Pd3AuIn (C2/c)
functional: r²SCAN
mean distance from Au to its 12 nearest neighbours: 2.853 Å

monoclinic AuAgV (#8), 1:1 superlattice
functional: r²SCAN
mean distance from Au to its 12 nearest neighbours: 2.859 Å
mean distance from Ag to its 12 nearest neighbours: 2.860 Å

orthorhombic AuAg (#57), 2:2 superlattice
functional: r²SCAN
mean distance from Au to its 12 nearest neighbours: 2.913 Å

VAu2 (C2/m)
functional: r²SCAN
mean distance from Au to its 12 nearest neighbours: 2.854 Å